Computed values

Crystal  Symmetry  Case  Method  Remark  Result
Rh₇La₂  R-3m  cell and coordinates from the r²SCAN meta-GGA  r²SCAN + SOC  -  ρ₀λ product along a (constant mean free path approximation) 12.0 ×10⁻¹⁶ Ω m²; c-axis ρ₀λ figure of merit in the constant-mean-free-path approximation 25.9 ×10⁻¹⁶ Ω m²; ρλ product (constant mean free path, from the direction-averaged conductivity) 14.6 ×10⁻¹⁶ Ω m²
La2C3  I-43d  r2SCAN structure  r²SCAN + SOC  -  product of bulk resistivity and electron mean free path, ρ₀λ, for constant mean free path 50.9 ×10⁻¹⁶ Ω m²
Pt₂YB  P6₂22  cell and coordinates from the r²SCAN meta-GGA  DFT-HSE06  -  ρ₀λ product along a (constant mean free path approximation) 83.2 ×10⁻¹⁶ Ω m²; c-axis ρ₀λ figure of merit in the constant-mean-free-path approximation 51.6 ×10⁻¹⁶ Ω m²; ρλ product (constant mean free path, from the direction-averaged conductivity) 69.1 ×10⁻¹⁶ Ω m²
CsCl-type ZnAu  -  cell and coordinates from the r²SCAN meta-GGA  r²SCAN + SOC  the lattice has imaginary phonons at 295 K in one or more functionals  product of bulk resistivity and electron mean free path, ρ₀λ, for constant mean free path 8.39 ×10⁻¹⁶ Ω m²